Computed values

Y6ZnIn5 (Cmmm) / DFT-r2SCAN / states at the Fermi level 0.47 per eV per atom
tetragonal MgRuBi (P4/nmm) / DFT-r2SCAN / states at the Fermi level 0.60 per eV per atom
Mg4In5Sn2 (P2/m) / DFT-r2SCAN / states at the Fermi level 0.37 per eV per atom
Ti2Sb (P4/nmm) / DFT-r2SCAN / states at the Fermi level 0.75 per eV per atom
MnNiPt6 (P4/mmm) / DFT-r2SCAN / states at the Fermi level 0.91 per eV per atom
tetragonal La2Au4Ge3Bi (P-4m2) / DFT-r2SCAN / states at the Fermi level 0.34 per eV per atom
hexagonal Pd2CuZn3Al3 (P-62m) / DFT-r2SCAN / states at the Fermi level 0.25 per eV per atom
orthorhombic Ca3Zn2Sn (Cmmm) / DFT-r2SCAN / states at the Fermi level 0.54 per eV per atom
orthorhombic Ni5AlP2 (Immm) / DFT-r2SCAN / states at the Fermi level 0.57 per eV per atom
orthorhombic CaCo2In3 (Cmcm) / DFT-r2SCAN / states at the Fermi level 0.39 per eV per atom
tetragonal CaCu9Sn2 (P4/mbm) / DFT-r2SCAN / states at the Fermi level 0.32 per eV per atom
Sr2Ca3Au2 (C2/m) / DFT-r2SCAN / states at the Fermi level 0.77 per eV per atom